Computed values

Q: What does DFT (r2SCAN) give for Hf3NbO8 [Pm-3m, #221] ((001) biaxial strain, ε_∥ = +3%, ε_⊥ = 0)?
A: The E_strain is 37.97 meV atom⁻¹ and the mean biaxial stress (tension positive) is 18.67 GPa.

Q: What does PET-OMAD-S (machine-learned potential) give for Zn3InAlO6 [R3m, #160] ((0001) biaxial strain, ε_∥ = -3%, ε_⊥ = 0)?
A: The E_strain is 25.08 meV atom⁻¹ and the mean biaxial stress (tension positive) is -12.51 GPa.

Q: What does PET-OMat-S (machine-learned potential) give for Zr4PtZn [C2/m, #12] (+3% uniaxial deformation along [100])?
A: The E_strain is 2.815 meV atom⁻¹ and the axial stress under uniaxial loading (tensile positive) is 1.400 GPa.

Task: estimate the DFT-PBE result for In2GaAl3N6 [Cm, #8] (biaxial ε_∥ = -1.5%, (001) plane).
Answer: E_strain 5.466 meV atom⁻¹ and mean biaxial stress (tension positive) -4.665 GPa

Task: estimate the DFT-PBEsol result for SiGe [R-3m, #166] (-1% uniaxial deformation along [11-20]).
Answer: E_strain 0.986 meV atom⁻¹ and axial stress under uniaxial loading (tensile positive) -1.458 GPa

Task: estimate the MACE-MPA-0+D3(BJ) (machine-learned potential) result for thenardite (Na2SO4) (biaxial ε_∥ = +3%, (001) plane).
Answer: E_strain 6.296 meV atom⁻¹ and mean biaxial stress (tension positive) 2.414 GPa

Q: What does DFT-PBE give for InAl2N3 [P6_3mc, #186] (under +3.38% shear between [1-100] and [0001])?
A: The E_strain is 3.169 meV atom⁻¹ and the τ_shear is 2.413 GPa.

Q: What does SevenNet-0+D3(BJ) (machine-learned potential) give for HfZr3O8 [I-42m] (+1% uniaxial strain along [001])?
A: The E_strain is 0.760 meV atom⁻¹ and the axial stress under uniaxial loading (tensile positive) is 2.142 GPa.

Task: estimate the RPBE result for Zn5SSe3Te [Imm2, #44] ((001) biaxial strain, ε_∥ = +1.6%, ε_⊥ = 0).
Answer: E_strain 4.121 meV atom⁻¹ and mean biaxial stress (tension positive) 1.542 GPa

Task: estimate the PET-OMAD-S+D3(BJ) (machine-learned potential) result for GaAlO3 [Cm, #8] (biaxial ε_∥ = +2%, (001) plane).
Answer: E_strain 8.605 meV atom⁻¹ and mean biaxial stress (tension positive) 6.804 GPa

Task: estimate the RPBE result for hexagonal-diamond Ge [P6_3/mmc, #194] (+1% uniaxial deformation along [11-20]).
Answer: E_strain 0.800 meV atom⁻¹ and axial stress under uniaxial loading (tensile positive) 0.966 GPa

Q: What does DFT-PBE give for W2CuAl5 [P4/mmm] (+1.6% biaxial strain in the (110) plane) (remark: doubtful: the result may have an error that comes from the set-up or the analysis)?
A: The E_strain is 8.118 meV atom⁻¹.

Q: What does PET-OMat-S (machine-learned potential) give for Mg2PdZn [P4/mmm] (-1% uniaxial strain along [110])?
A: The E_strain is 0.385 meV atom⁻¹ and the axial stress under uniaxial loading (tensile positive) is -0.716 GPa.

Q: What does DFT-PBEsol give for NaCl-type LuN ((001) biaxial strain, ε_∥ = +1.6%, ε_⊥ = 0)?
A: The E_strain is 9.540 meV atom⁻¹, the mean biaxial stress (tension positive) is 7.205 GPa and the density of states within about 0.2 eV of the Fermi energy is 0.035 states/eV per atom.

Q: What does PET-OMAD-S (machine-learned potential) give for W3MoO12 [Pmm2, #25] (+1.6% uniaxial deformation along [010])?
A: The E_strain is 2.247 meV atom⁻¹ and the axial stress under uniaxial loading (tensile positive) is 3.238 GPa.

Task: estimate the DFT-PBE result for InGaO3 [Cm, #8] (biaxial ε_∥ = +1.5%, (100) plane).
Answer: E_strain 2.756 meV atom⁻¹ and mean biaxial stress (tension positive) 2.380 GPa